Computed values

According to r2SCAN, polar orthorhombic ZrO2 (space group Pca2_1) with 6.25% of the cations replaced by La and 3.12% of the anions replaced by Cl (fully relaxed, single Zr30La2O62Cl2 SQS) has a mean static permittivity (at fixed strain) of 27.4, a static permittivity along the long axis a (at fixed strain) of 23.4, a static permittivity along b (at fixed strain) of 29.3 and a static permittivity along the polar axis c (at fixed strain) of 29.5. At the LDA level, Sn-doped monoclinic ZrO2 (P21/c) with 6.25% of cation sites substituted (in-plane lattice fixed to the polar phase's (001) plane at 0% biaxial strain, most stable orientation of this phase, one Zr30Sn2O64 special quasirandom structure) (remark: not checked against measurements) shows a mean static permittivity (at fixed strain) of 19.3, a static permittivity normal to the film (at fixed strain, with its long axis along the film's normal and its twofold axis in the film's plane) of 16.0, a mean optical permittivity of 5.30, a lowest principal static permittivity (at fixed strain) of 15.8, a middle principal static permittivity (at fixed strain) of 20.4 and a highest principal static permittivity (at fixed strain) of 21.6.